{"formula": "BaSi7N10", "sg": "Pc", "case": "Si on N's site, site 2a at 0.22 0.16 0.34", "xc": "DFT-HSE06", "remark": "further charges may be stable", "transition level above valence band (0/-1) [eV]": 3.08, "transition level below conduction band (0/-1) [eV]": 2.20}
{"formula": "trigonal RhSF", "sg": "P3m1", "case": "S vacancy (VS)", "xc": "r2SCAN+rVV10 with HSE06 band edges", "remark": "further charges may be stable", "unpaired electrons (charge 0)": 0.00, "unpaired electrons (charge -1)": 1, "unpaired electrons (charge -2)": 2}
{"formula": "monoclinic Bi₂Mo₃O₁₂", "sg": "P2₁/c", "case": "Mo antisite on the Bi site (MoBi), Wyckoff site 4e at 0.09, 0.13, 0.42, growth conditions giving the lowest defect formation energy", "xc": "r2SCAN with HSE06 band edges", "remark": "further charges may be stable", "formation energy with Fermi level at valence band top (charge +3) [eV]": -3.74, "formation energy with Fermi level at valence band top (charge +2) [eV]": -1.76, "formation energy with Fermi level at valence band top (charge +1) [eV]": 0.49, "formation energy with Fermi level at valence band top (charge 0) [eV]": 3.27, "formation energy with Fermi level at valence band top (charge -1) [eV]": 6.03, "formation energy with Fermi level at valence band top (charge -2) [eV]": 9.50}
{"formula": "rhombohedral Li₄SrP₂", "sg": "R3̄m", "case": "Li vacancy (VLi), growth environment most conducive to this defect, lattice site 6c (0, 0, 0.43)", "xc": "r2SCAN with HSE06 band edges", "formation energy with Fermi level at valence band top (charge 0) [eV]": 1.33, "formation energy with Fermi level at valence band top (charge -1) [eV]": 1.38}
{"formula": "hexagonal FeNb₄S₈", "sg": "P6₃/mmc", "case": "(101̄1) surface plane, top layer half a plane of Fe, then 2 S, 2 S and 4 Nb", "xc": "DFT-r2SCAN", "surface energy [J/m²]": 1.0}
{"formula": "hexagonal Mn₂AlC", "sg": "P6₃/mmc", "case": "(101̄0) surface plane, top layer Al (out of Mn₂Al), then 2 Mn (out of Mn₂Al) and 2 C", "xc": "DFT-r2SCAN", "tensile surface stress averaged over directions [N/m]": 1.2}
{"formula": "rhombohedral Cr₂O₃", "sg": "R3̄c", "case": "(101̄1) surface plane, top layer O, then Cr, O and Cr, from the bulk band edges", "xc": "DFT-HSE06", "electron affinity [eV]": 2.7, "lab value": "Cr2O3 (R-3c): electron affinity = 3.93 eV"}
{"formula": "orthorhombic ScPdGa", "sg": "Pnma", "case": "neutral Ga vacancy (VGa), Ga-rich conditions", "xc": "DFT-r2SCAN", "unrelaxed formation energy [eV]": 2.44, "change of net moment [μB]": 0.0}
{"formula": "zinc-blende GaAs", "sg": "F-43m", "case": "Cu on Ga's site next to interstitial Li", "xc": "DFT-r2SCAN", "binding energy (positive if they attract) (Cu_Ga(-1) + Li_i(+1) → Cu_Ga–Li_i(0)) [eV]": 0.55, "binding energy (positive if they attract) (Cu_Ga(-2) + Li_i(+1) → Cu_Ga–Li_i(-1)) [eV]": 0.84}
{"formula": "rhombohedral Sc₂GaN", "sg": "R3̄m", "case": "neutral Ga vacancy (VGa), Ga-rich conditions", "xc": "DFT-r2SCAN", "formation energy [eV]": 1.9}
{"formula": "Ge2SeS", "sg": "Pmc21", "case": "neutral Se vacancy, Se-rich", "xc": "r2SCAN+rVV10", "unrelaxed formation energy [eV]": 2.83, "change of net moment [μB]": 0.0}
{"formula": "rhombohedral Ba₃Au₂", "sg": "R3̄", "case": "(101̄1) surface plane, top layer BaAu, then Ba", "xc": "DFT-r2SCAN", "surface energy [J/m²]": 0.4}